| formula | space group | measured | theory | remark | compression modulus [GPa] |
|---|---|---|---|---|---|
| GeO₄Zr | Cmmm | GeO4Zr (I41/a): bulk modulus = 238 GPa | GGA-PBEsol | - | 218 |
| ordered Si₀.₇₅Ge₀.₂₅C | Pm3̄m | - | GFN1-xTB (tight binding) | - | 215 |
| Pd₃PtS₄Se₄ | P1̄ | - | MACE-MPA-0 (machine-learned potential) | doubtful: it relaxed to a cell whose proportions differ from the given one's by over 8% | 28 |
| GeSi₃Sn₂ | P3m1 | - | GGA-PBEsol | - | 58 |
| GaAl2AsSb2 | P3m1 | - | PET-OMat-S (machine-learned potential) | - | 52 |
| CdMgO₃Zn | Cmc2₁ | - | SevenNet-l3i5 (machine-learned potential) | - | 107 |
| Al₃Ga₂InP₆ | Cm | - | GGA-PBEsol | - | 83 |
| AsIn₃P₂ | Imm2 | - | PET-MAD-S 1.6+D3(BJ) (machine-learned potential) | - | 64 |
| AsP₃ | R3̄m | - | rev-vdW-DF2 | doubtful: differences from other cells or methods may come from unequal k-meshes, smearings or other settings | 53 |
| ordered Al₀.₅InGa₀.₅O₃ | R3 | - | SevenNet-l3i5 (machine-learned potential) | - | 162 |
| CrMoN₆Ti₄ | C2/m | - | MACE-MPA-0 (machine-learned potential) | - | 253 |
| BaO₆SnSrTi | Pmm2 | - | MACE-MPA-0 (machine-learned potential) | - | 124 |
| MgS₄Sc₂ | Fd3̄m | - | GGA-PBEsol | - | 75 |
| Bi₃Th₅ | P6₃/mcm | - | PET-OMat-S (machine-learned potential) | doubtful: the cell is unstable against strain in DFT | 72 |
| MoW2N3 | R32 | - | PET-MAD-S 1.6 (machine-learned potential) | - | 324 |
| CrGaO₃ | R3c | - | MACE-MPA-0 (machine-learned potential) | - | 205 |
| Ti3Cr2N5 | C2/m | - | PET-OMat-S (machine-learned potential) | - | 227 |
| C₆MoTa₅ | C2/m | - | PET-OMat-S (machine-learned potential) | - | 316 |
| ordered Ta₀.₄Nb₀.₆N | Amm2 | - | PET-MAD-S 1.6 (machine-learned potential) | - | 273 |
| D03 Fe₃Ni | - | - | PET-OMat-S (machine-learned potential) | - | 160 |
| BInP₂ | R3m | - | PET-OMat-S (machine-learned potential) | - | 80 |
| ordered In₀.₄Ga₀.₄Al₀.₂P₀.₂As₀.₈ | Cm | - | PET-OMat-S (machine-learned potential) | - | 58 |
| Ge₂N₄O₂SiTi | P1 | - | SevenNet-l3i5 (machine-learned potential) | - | 87 |
| Al₃As₂Sb | P3m1 | - | MACE-MPA-0 (machine-learned potential) | - | 69 |
| ordered YbSe₀.₂₅S₀.₇₅ | Pm3̄m | - | r2SCAN meta-GGA | - | 64 |
| Se₂Sn | Fd3̄m | - | PBE+D3(BJ) | - | 36 |
| AsLi₆O₈P | Pm | - | r2SCAN meta-GGA | - | 74 |
| Ge₂NiRu | P2₁ | - | GGA-PBE | - | 148 |
| ordered Zr₁.₅Ti₀.₅N | Amm2 | - | GGA-PBE | - | 179 |
| simple cubic Ge | Pm-3m | Ge (diamond, Fd-3m): bulk modulus = 75 GPa (300 K) | GGA-PBEsol | - | 79 |
| HfNZr | Pmn2₁ | - | PET-OMAD-S (machine-learned potential) | - | 168 |
| NbSSe₃W | P3m1 | - | PBE+D3(BJ) | - | 56 |